Simulation summary

Within B2GP-PLYP-D3(BJ)//ωB97X-D3(BJ), the gas-phase ion-pair formation e⁻ + TeH(CF3) → TeH⁻ + CF3⁺ + e⁻ (remark: not checked against measurements) is found to have a thermochemical threshold at 0 K of 9.21 eV.
Within B2GP-PLYP-D3(BJ)//ωB97X-D3(BJ), the gas-phase ion-pair formation e⁻ + Mo(NtBu)Cl → MoCl⁻ + NtBu⁺ (rearranged) + e⁻ (remark: not checked against measurements; a ground state's spin is unsure) is found to have a thermochemical threshold at 0 K of 9.87 eV.
the gas-phase dissociative electron attachment e⁻ + TiCl(OMe) → TiCl + OCH3⁻ was studied in CCSD(T)//ωB97X-D3(BJ) (remark: not checked against measurements), where its thermochemical threshold at 0 K equals 3.57 eV.
Within CCSD(T)//ωB97X-D3(BJ), the gas-phase dissociative ionization e⁻ + Si(vinyl)Cl3 → Si(vinyl)Cl2 + Cl⁺ + 2 e⁻ (remark: not checked against measurements) is found to have a thermochemical threshold at 0 K of 17.65 eV.
the gas-phase dissociative ionization e⁻ + c-C4H2F6 → C4HF6⁺ (SMILES FC1(F)[CH]C(F)(F)C1(F)F) (rearranged) + H + 2 e⁻ (parent molecule: 1,1,2,2,3,3-hexafluorocyclobutane) was studied in r2SCAN-D4//ωB97X-D3(BJ), where its thermochemical threshold at 0 K equals 12.46 eV.
the gas-phase dissociative electron attachment e⁻ + V(OMe)3 → V(OMe)2 + OCH3⁻ was studied in B2GP-PLYP-D3(BJ)//ωB97X-D3(BJ) (remark: not checked against measurements), where its thermochemical threshold at 0 K equals 1.89 eV.
Within PBE0-D3(BJ)//ωB97X-D3(BJ), the gas-phase dissociative ionization e⁻ + AcOEt → OAc + C2H5⁺ + 2 e⁻ (parent molecule: ethyl acetate) is found to have a thermochemical threshold at 0 K of 11.72 eV.
Within B2GP-PLYP-D3(BJ)//ωB97X-D3(BJ), the gas-phase dissociative ionization e⁻ + AsCl2(SMe) → AsCl2⁺ + SMe + 2 e⁻ (remark: not checked against measurements) is found to have a thermochemical threshold at 0 K of 11.08 eV.
the gas-phase electron-impact dissociative ionization SiHFCl2 + e⁻ → F⁺ + SiHCl2 + 2e⁻ was studied in B2GP-PLYP-D3(BJ)//ωB97X-D3(BJ) (remark: not checked against measurements), where its thermochemical threshold at 0 K equals 23.95 eV.
dissociative electron attachment to gas-phase IrClBr2 yielding IrClBr⁻ + Br was studied in r2SCAN-D4//ωB97X-D3(BJ) (remark: not checked against measurements), where its thermochemical threshold at 0 K equals -0.62 eV.
the gas-phase dissociative ionization e⁻ + LaCl3(NCMe) → LaCl3 + MeCN⁺ + 2 e⁻ (NCMe: acetonitrile) was studied in PBE0-D3(BJ)//ωB97X-D3(BJ) (remark: not checked against measurements), where its thermochemical threshold at 0 K equals 12.92 eV.
the gas-phase dissociative ionization e⁻ + W(OH)3 → W(OH)2⁺ + OH + 2 e⁻ was studied in B2GP-PLYP-D3(BJ)//ωB97X-D3(BJ) (remark: not checked against measurements; a ground state's spin is unsure), where its thermochemical threshold at 0 K equals 11.22 eV.